monoclinic CGaN5Sr4 (P21/c) was studied in at 0 K, the Pockels tensor, where its largest clamped electro-optic coefficient equals 0.00 pm/V, its maximum clamped electro-optic figure of merit n³r/ε (ε along the field) equals 0.00 pm/V and its largest n³r at constant strain equals 0.00 pm/V.
orthorhombic dipotassium triselenide (Cmc21) was studied in at 0 K, r²SCAN+rVV10, where its largest clamped electro-optic coefficient equals 40.56 pm/V, its largest n³r at constant strain equals 712.3 pm/V and its maximum clamped electro-optic figure of merit n³r/ε (ε along the field) equals 73.57 pm/V.
Within at 0 K, r²SCAN+rVV10, Cs3AgAuI5 (Cc) is found to have a largest clamped electro-optic coefficient of 12.42 pm/V, a clamped (n³r)_max of 93.9 pm/V and a maximum clamped n³r/ε (ε along the applied field) of 9.70 pm/V.
Within at 0 K, r²SCAN, rhombohedral perovskite potassium metaniobate is found to have a largest clamped electro-optic coefficient of 40.46 pm/V, a clamped (n³r)_max of 427.4 pm/V and a maximum clamped n³r/ε (ε along the applied field) of 14.65 pm/V.
Li5NbSi2O9·H2O (P1) was studied in at 0 K, r²SCAN, where its largest clamped electro-optic coefficient equals 11.22 pm/V, its largest n³r at constant strain equals 65.6 pm/V and its maximum clamped electro-optic figure of merit n³r/ε (ε along the field) equals 6.07 pm/V.
Within at 0 K, r²SCAN, monoclinic BaKNbO4 (Cm) is found to have a largest clamped electro-optic coefficient of 34.99 pm/V, a clamped (n³r)_max of 297.5 pm/V and a maximum clamped n³r/ε (ε along the applied field) of 7.71 pm/V.
Within at 0 K, LDA, rhombohedral Ca2NbO6Sc (R3) is found to have a largest clamped electro-optic coefficient of 9.70 pm/V, a largest n³r at constant strain of 99.1 pm/V and a maximum clamped n³r/ε (ε along the applied field) of 3.81 pm/V.
Within at 0 K, r²SCAN, monoclinic FMoO3Rb (P2) is found to have a largest clamped electro-optic coefficient of 66.54 pm/V, a clamped (n³r)_max of 551.4 pm/V and a maximum clamped n³r/ε (ε along the applied field) of 21.17 pm/V.